Calculated properties

Y4CoPd (space group C2/c)
functional: mBEEF
remark: doubtful: it includes the strain energy of another functional's geometry
energy of formation: -0.37 eV/atom

orthorhombic SnIn2TeO8 (space group Cmmm, #65)
functional: LDA
calculated band gap: 0.71 eV